Calculations on Sb₃₂Se₆₈ glass with r²SCAN+rVV10 yield an electronic dielectric constant εel of 9.62 and a static relative permittivity of 21.0.